Simulation summary

r²SCAN+U gives CoO(OH) (Cmc21) (no spin) a ΔEf of -1.16 eV/atom.

DFT-r2SCAN predicts that BaSnBi2 (P4/mmm) has a ΔEf of -0.46 eV/atom.

DFT-r2SCAN predicts that Zn₃Sn₇ (P-1, triclinic) has a ΔEf of 0.04 eV/atom.

r²SCAN+U gives BiFeO₃ (BFO) (Ima2, orthorhombic) a ΔEf of -1.53 eV/atom.